First-principles data

According to r2SCAN+rVV10, the reaction O-H* + O-Al(acac)2* → (O)2Al(acac)* + Hacac (later ligand exchange; following O-H* + Al(acac)3 → O-Al(acac)2* + Hacac; the grafted Al is bonded to one O of the surface) on a-SiO₂ slab with a surface OH concentration of 4.1 per nm² (cell area 1.45 nm²) (remark: one patch of a glass that a learned potential made) has a Hirshfeld atomic charge q of the Al reaction center at the transition state of 0.52 e.